Simulation summary

According to DFT-HSE06, an O vacancy with 2 N in place of 2 O beside it near the interface of amorphous HfO2 on amorphous Al2O3 (within non-crystalline Al2O3, 0.1 Å from interface no. 1) (remark: one site in one model) has a M_tot (spin) for charge state +2 of 0.00 μB.

According to r2SCAN with half a core hole, an O atom (neighbours Ga at 1.82 Å (which has 4 O), Ga at 1.86 Å (4 O), Zn at 2.02 Å (4 O); 2.41 Å from the defect) at an O vacancy (charge +2; the missing O was bonded to 3 Ga and 1 Zn; nearest metals Ga at 2.1 Å, Zn at 2.3 Å, Ga at 2.4 Å, Ga at 2.4 Å and Ga at 3.1 Å) in amorphous InGaZnO4 of low density (5.53 g/cm³) (1 eV broadening, energy scale calibrated to ZnO's measured peak) (remark: not checked against measurements; a learned potential made the glass) has a peak photoabsorption cross section in the single-peaked O K-edge spectrum of 1.23 Mb.

According to r2SCAN on HSE06 geometries, Mn on Mg's site in MgO [Fm-3m] (charge +1, spin 2, about D4h symmetry, nucleus: Mn with 6 O at 1.98 to 2.17 Å, part of the defect and with the most spin) (remark: not checked against measurements) has an e²Qq/h (⁵⁵Mn) of -52.8 MHz.

At the DFT-HSE06 level, W on Zr's site in monoclinic ZrO2 [P21/c] (charge +1, spin 1/2, about C1 symmetry, nucleus: W with 7 O at 1.91 to 2.24 Å, part of the defect and with the most spin) (remark: transition-metal guests' couplings missed their lab check; much of the isotropic part may be the PAW potential's error; the PAW potential made test molecules' isotropic parts too large; the orbital term is left out, and may be large; the isotropic part lacks core polarization; in a test radical the isotropic part was over 25% off the all-electron value) shows a tungsten-183 isotropic HFCC of -171 MHz.

At the binary-encounter-Bethe (BEB) theory on G0W0 levels//ωB97X-D3(BJ) level, gaseous SnH(NH2) (name: amidohydridotin) (remark: not checked against measurements) shows a position of the maximum in the electron ionisation cross-section of 58 eV.

According to HSE06 ΔSCF on r2SCAN+rVV10 geometries, an O atom (in C12H28HfO4; bonded to C and Hf, and to Si of the surface) of reacted Hf(OiPr)4 (split into C9H21HfO3 (on O) and C3H7O (on Si)) on non-crystalline SiO2 carrying 4.1 OH per nm² of surface (adsorbate coverage of 0.34 per nm²) (remark: its lab check passed, but had no case like this; one small patch, and a learned potential made the glass; the surface is metastable, as it has a lower form; other products may be lower) has a binding energy Eb of the oxygen 1s level with respect to the vacuum level of the surface without adsorbates (calibrated to one measured line) of 538.07 eV and an oxygen 1s core-electron binding energy shift (ΔCEBE) from the same level in the substrate of -0.10 eV.

According to RPBE//rev-vdW-DF2, the elementary step CH4* → CH3* + H* on the Si termination of NbSi2(10-12) at 3.9 nm⁻² Cl precoverage (A = 1.53 nm²) has a barrier height from the adsorbed reactant to the transition state of 1.60 eV, a reverse activation barrier from the separately adsorbed products of 1.61 eV, an ETS − E(gas-phase reactant) of 1.68 eV and a change in apparent activation energy relative to the clean surface, both measured from the gas phase of 0.24 eV.

According to r2SCAN+rVV10, ZrO2 in the monoclinic P21/c phase, Al substituting on 6.25% of cation sites and Cl on 3.12% of anion sites (fully relaxed Zr30Al2O62Cl2 supercell, one special quasi-random structure) has an effective coordination number of Al of 5.2, a d_mean(Al), bond length of 1.917 Å, an effective coordination number of Zr of 6.4, a d_mean(Zr), bond length of 2.135 Å, an effective coordination number of O of 3.3 and a d_mean(O), bond length of 2.121 Å.

At the HSE06 on r2SCAN geometries level, an H atom (of a hydroxyl; nearest O at 0.981 and 1.89 Å; its O has Ga at 2.03 Å (which has 4 O), Ga at 2.10 Å (5 O), Zn at 2.36 Å (5 O)) at interstitial H (charge +1; as a hydroxyl; nearest metals Ga at 2.4 Å, Ga at 2.4 Å, Ga at 2.5 Å, Ga at 2.9 Å and Zn at 3.1 Å) in amorphous oxide of Ga and Zn in the atomic ratio 5:1 (remark: such values missed their lab check, which had only other elements; a learned potential made the glass) shows an electric quadrupole coupling constant C_Q of the ²H nucleus of 0.248 MHz and an asymmetry parameter η of the electric field gradient tensor of 0.11.

At the r2SCAN with semicore states level, a Ga atom (bonded to 4 O at 1.80 to 1.89 Å) in amorphous oxide of Ga and Zn in the atomic ratio 1:1 (defect-free, melt-quenched sample 6) (remark: such values missed their lab check; a learned potential made the glass) shows a NQCC C_Q for Ga-71 of 9.3 MHz.

At the DFT-r2SCAN level, antipolar orthorhombic (Pbca) ZrO2 with Ga on 12.5% of the cation sites and compensating vacancies on 3.12% of the O sites (clamped to the polar phase's (111) plane at 0% biaxial strain, in its own lowest orientation, one quasi-random Zr28Ga4O62 cell) (remark: not checked against measurements) shows a calculated energy gap (counting any defect levels) of 4.16 eV.

At the LAK on r2SCAN geometries level, a Zn atom (neighbours O at 1.93, 2.06, 2.09 and 2.14 Å; nearest metal Zn at 2.76 Å; 2.09 Å from the defect) at an O vacancy holding one H (charge 0; as H on metal; the missing O was bonded to 2 Ga and 1 Zn; nearest metals Ga at 1.7 Å, Ga at 2.0 Å, Zn at 2.1 Å, Zn at 2.5 Å and Zn at 3.4 Å) in amorphous oxide of Ga and Zn in the atomic ratio 1:2 (remark: not checked against measurements; a learned potential made the glass; the isotropic part lacks core polarization; this form is never the stable one in HSE06) shows an isotropic value of the ⁶⁷Zn hyperfine A tensor of 95.0 MHz, a smallest-magnitude ⁶⁷Zn A-tensor principal component of 85.0 MHz, an intermediate-magnitude principal value of the ⁶⁷Zn hyperfine tensor of 89.0 MHz and a ⁶⁷Zn hyperfine tensor eigenvalue of greatest magnitude of 110 MHz.

At the r2SCAN on HSE06 geometries level, a Sn-vacancy complex in C [Fd-3m] (charge -1, spin 1/2, about C2h symmetry, nucleus: C with 3 C at 1.51 Å and 1 Sn at 2.08 Å, 2.84 Å from the atom with the most spin, mean of 2 alike) (remark: in a test radical the isotropic part was over 25% off the all-electron value) shows a ¹³C Fermi contact term a of -9.93 MHz and a dipolar ¹³C hyperfine coupling constant T (A∥ = a_iso + 2T) of -1.01 MHz.

At the r2SCAN+rVV10 level, the reaction Si-C + H2S → Si-SH + H-C of one molecule with one Si-C bond in a-SiC:H with 42 at.% H (modeled as Si40C44H60) (lowest located in a site search for this bond type) (remark: this method missed its lab check on reaction energies; the glass is a bond-switching model) shows an E(product) − E(empty glass) − E(free molecule) of -1.10 eV.

At the DD-PBE0 on HSE06 geometries level, Nb on Si's site in 4H-SiC [P63mc] (4H polytype, charge 0, spin 1/2, on the quasi-cubic site of Si, about C1 symmetry, nucleus: Si with 4 C at 1.86 to 1.89 Å, 3.21 Å from the atom with the most spin) (remark: not fully relaxed; the isotropic part lacks core polarization) shows an isotropic hyperfine interaction with the ²⁹Si nucleus of -54.4 MHz and an anisotropic ²⁹Si hyperfine constant b (A∥ = a + 2b) of -2.36 MHz.

According to DFT-HSE06, an O atom (bonded to 1 Si at 1.72 Å and 2 Al at 1.87 to 1.96 Å; 2.3 Å from the defect's centre; 0.9 Å into the amorphous Al2O3 from the interface at the Si face (0001) of 4H-SiC) at an O vacancy (charge 0; 2.9 Å into the amorphous Al2O3 from the interface at the Si face (0001) of 4H-SiC) in a stack of 4H-SiC(0001)/Al2O3 interface structure (remark: one small model of the interface) has a q_O (IAO, ground state) of -0.84 e.

At the rev-vdW-DF2 level, the reaction O2* → 2 O* on Rh(211) precovered with 1.7 (EtCp) per nm² (1.78 nm² cell) (remark: this method missed its lab check on clean surfaces' barriers; it may split as it lands) shows a barrier height from the adsorbed reactant to the transition state of 0.16 eV.

At the DFT (LDA) level, KTaO3 (perovskite) ((110) film at +2% biaxial strain, space group Cmm2, pseudocubic axes a ≤ b) (remark: not checked against measurements; the cell is polar, so this may be a frozen ferroelectric's response; the soft mode is very sensitive to the pseudopotentials) shows a polarization estimated from nominal ionic charges of 13.3 μC cm⁻².

According to HISS + one-dimensional multiphonon theory with HSE06 coupling, a complex of Ti at the Hf position and an interstitial Li atom in baddeleyite-type HfO2 (overall spin moment 1 μB when the defect charge is 0, 2 μB when it is -1) (remark: from an extrapolated curve; near or past the s-wave limit, so it only shows fast capture; such values missed their lab check badly, and real capture can be far faster) has a direct nonradiative multiphonon electron capture cross section at T = 300 K, initial charge state 0 of 3.4e-14 cm².

At the ωB97M-V/SMD//B3LYP-D4 level, the aqueous cleavage of the Si-O bond of SiF3-OSi(OH)2F (a cluster model of SiO2) by HF with H3O⁺ (3 further explicit waters, etchant at 1 mol/L, its parts already together, associative path) (remark: this method missed its lab check) shows a G(TS4) − G(separated reactants) for Si-O cleavage at 25 °C of 29.2 kJ mol⁻¹ and a free energy of the product complex with respect to the isolated reactants at 25 °C of 23.6 kJ mol⁻¹.

At the r2SCAN ΔSCF on r2SCAN+rVV10 geometries level, an O atom (bonded to H and C, and to Zn of the surface; donating an H bond to O) of intact adsorbed EtOH on wurtzite (B4) ZnO with a bare (10-10) surface (adsorbate coverage of 0.75 per nm²) shows a binding energy Eb of the oxygen 1s level with respect to the vacuum level of the surface without adsorbates (calibrated to one measured line) of 537.93 eV, an oxygen 1s core-electron binding energy shift (ΔCEBE) from the same level in the substrate of 2.46 eV, an O 1s core-level shift excluding final-state screening, relative to the same line of the substrate of 1.00 eV and a core-hole screening contribution to the O 1s BE shift relative to the substrate signal of 1.46 eV.

According to LC-ωPBE-D3(BJ)/SMD//B3LYP-D4, the aqueous cleavage of the Ga-As bond of Ga(OH)2(H2O)-AsH2 (a cluster model of GaAs) by HF (6 further explicit waters, etchant at 1 mol/L, a path on which the metal first binds the new group) (remark: this method missed its lab check; in ωB97M-V/SMD it lies below a neighboring minimum, so is no barrier from that side; includes the metal's uptake of water; the metal may hold too few waters) has a free energy of the third transition state (Ga-As bond breaking) with respect to the isolated reactants at 25 °C of 0.2 kJ mol⁻¹.

At the rev-vdW-DF2 level, the reaction CHCHCHC* → CHCHCC* + H* on Al/Cu-terminated η2-CuAl(001) (axes b < c < a) (remark: this method missed its lab check) shows a barrier height from the adsorbed reactant to the transition state of 1.69 eV.

According to PBE0-D3(BJ)//ωB97X-D3(BJ), the prereaction complex for the insertion Ta(CH3)3Cl2(g) + SiF2(g) → Ta(SiClF2)(CH3)3Cl(g) (spin singlet) (remark: not checked against measurements) has a H_rel (298 K, separated reactants as zero) of -17.8 kJ mol⁻¹.

According to DFT-r2SCAN, a Zn atom (bonded to 4 O; 3.95 Å from the defect) at an O vacancy (charge 0; the missing O was bonded to 1 In and 3 Zn; nearest metals Zn at 1.3 Å, Zn at 1.5 Å, Zn at 2.1 Å, In at 2.6 Å and In at 3.4 Å) in amorphous oxide of In and Zn in the atomic ratio 1:5 (remark: not checked against measurements; a learned potential made the glass; includes a lasting rearrangement of the glass; with the core hole its sign may differ) has a Zn 1s BE shift (initial state only) vs. mean Zn BE of the defect-free film of 0.12 eV and an initial-state zinc 1s core-electron binding energy minus that of the same atom without the defect of 0.23 eV.

According to r2SCAN+rVV10, the etch step *Al + *OH + HF(g) + NH3(g) → *Al-F + H2O(g) + NH3(g) (HF turning OH into H2O, with NH3 as the proton's relay) on AlN(10-10), with one OH on each top Al and one H on each top N (0.93 nm² cell) (remark: not checked against measurements; the surface is metastable, as it has a lower form) has a simultaneous adsorption energy of both reactant molecules (below zero when bound) of -1.36 eV, a ΔE_rxn with reactants and products at infinite separation of -0.43 eV, a final-state energy relative to the separated reactants (products still adsorbed) of -1.60 eV and a ΔE_des for removal of both gas-phase products of 1.17 eV.

At the DFT-HSE06 level, W on Sn's site in Zn2SnO4 [P4122] (remark: a further charge may be stable) shows a maximum stable charge state of 2 e and a lowest thermodynamically stable charge state of 0.00 e.

According to DFT-r2SCAN, interstitial H near the interface of amorphous Y2O3 on amorphous SiO2 (3.8 Å into the amorphous Y2O3 from interface 1, bonded to 1 O at charge +2, bonded to 3 Y at charge -1, Fermi level at the VBM of amorphous Y2O3, against H2 molecules) (remark: one site in one model; includes a wider rearrangement of the stack; the H stays a proton, with its electrons on the stack's own atoms; not converged with the cell's size; not checked against measurements) has a defect formation energy in charge state 0 of 0.91 eV.

According to PW6B95-D3(BJ)//ωB97X-D3(BJ), the exit-channel complex of the gas-phase Ti(CH3)3F + Al(CH3)3 → Ti(CH3)4 + Al(CH3)2F ligand exchange (spin singlet) (remark: not checked against measurements) has a H_rel (298 K, separated reactants as zero) of -62.0 kJ mol⁻¹.

According to DFT-HSE06, B at the Zn position in ordered ZnSe0.25S0.75 [P-43m] (chemically ordered alloy) (remark: this method missed its lab check) has a maximum stable charge state of 1 e.

According to r2SCAN molecular dynamics, one impact of a neutral 5 eV O atom on rearranged form of amorphous Si3N4 with F and NH (incident along the normal, aimed at a point 0.1 Å from the highest Si atom, on a line that passes 0.69 Å from F 0.6 Å above the top and 0.10 Å from Si 0.8 Å below the top, slab at 0 K) (remark: one trajectory, not a mean; a learned potential made the glass) has an O projectile depth at deepest penetration (from the topmost host atom, positive downward) of 0.10 Å, a shortest distance reached between the projectile and any fluorine atom of 1.50 Å, a shortest distance reached between the projectile and any nitrogen atom of 1.24 Å and a shortest distance reached between the projectile and any silicon atom of 1.50 Å.

At the r2SCAN with semicore states level, an O atom (bonded to 2 In and 1 Ga at 1.80 to 2.09 Å) in amorphous In-Ga-Zn oxide (In:Ga:Zn = 3:1:1) (defect-free, quenched sample 5) (remark: such values missed their lab check; a learned potential made the glass) shows a C_Q (e²qQ/h) of ¹⁷O of 4.46 MHz.